DFT results

- sulvanite (Cu3VS4), Va(Cu): r2SCAN with HSE06 band edges acceptor ionization energy (0/-) 0.11 eV, trap depth Ec − Et (0/-) 1.93 eV
- monoclinic La3Os2O10 (space group C2/m), (001) slab, terminated by Os over 2 O, O, O, 2 La, O, O, 2 O, Os and O, from the bulk band edges: HSE06 EA 5.8 eV
- monoclinic KNiGa2(PO4)3·2H2O (space group C2/c), (110) slab, terminated by O over H, a half-occupied layer of O and P: r2SCAN+U surface energy per unit area 0.8 J/m2
- monoclinic InSnTe3 (space group C2/m): r2SCAN+rVV10 In–Te nearest-neighbor distance 2.89 Å, Sn–Te nearest-neighbor distance 2.95 Å
- orthorhombic Rb4Mg3H10 (space group Cmce), Co(Mg), position 4a, x/a = 0, y/b = 0, z/c = 0: r2SCAN with HSE06 band edges (remark: further charges may be stable) zero-phonon line (ZPL) for hole capture at q = 0 3.25 eV, reorganization energy for hole capture by the q = 0 defect 1.07 eV, average phonon energy ⟨ħω⟩ for hole trapping at a defect of charge 0 144 meV, classical hole capture barrier (q = 0) 1.12 eV, Eem (radiative h⁺ capture, initial charge 0) 2.19 eV, emission FWHM at room temperature for hole capture in charge state 0 0.93 eV
- rhombohedral Ag3IrBr8 (space group R-3m): r2SCAN+rVV10 layer thickness d (between outermost atomic centres) 2.92 Å, relaxation strain of the exfoliated layer -0.4 %, bulk interlayer spacing 5.81 Å, distance of closest approach between atoms of different layers 3.64 Å
- trigonal YSc2N3 (space group P-3m1), C(N), 1b position, fractional coordinates 0, 0, 0.5: r2SCAN with HSE06 band edges zero-phonon line (ZPL) for hole capture at q = -1 0.47 eV, reorganization energy for hole capture by the q = -1 defect 0.31 eV, average phonon energy ⟨ħω⟩ for hole trapping at a defect of charge -1 51 meV, Huang–Rhys factor S (lower bound, hole capture, q = -1) 6.2, classical hole capture barrier (q = -1) 0.02 eV
- rhombohedral Ni3Cu (space group R-3m), (10-11) slab, terminated by Ni over Ni and Ni: r²SCAN WF 4.6 eV
- hexagonal CaZnGe (space group P-6m2), (0001) slab, terminated by a half-occupied layer of Ca over ZnGe: r²SCAN surface energy per unit area 0.9 J/m2
- BaMo4O8(PO4)2 (space group I-42m), interstitial Mo: r2SCAN with HSE06 band edges (remark: further charges may be stable) zero-phonon line (ZPL) for hole capture at q = -2 2.68 eV, reorganization energy for hole capture by the q = -2 defect 0.99 eV, average phonon energy ⟨ħω⟩ for hole trapping at a defect of charge -2 54 meV, classical hole capture barrier (q = -2) 0.72 eV, Eem (radiative h⁺ capture, initial charge -2) 1.69 eV, emission FWHM at room temperature for hole capture in charge state -2 0.62 eV
- rutile tin(IV) oxide, titanium hopping between interstitial positions, triply positive, unpaired electrons: 1: r²SCAN (remark: At the lowest form or the saddle a carrier is only weakly bound, and spreads over much of the supercell; this method missed its lab check) ΔEm ([0 0 1] direction) 0.62 eV
- BAs, Mo migration by the interstitial mechanism, zinc-blende, charge 0: r²SCAN (remark: In r2SCAN the search met a form with two or more host atoms on other elements' sites, 2.7 eV under the path's top; this method missed its lab check) migration energy barrier for 3D percolation 3.54 eV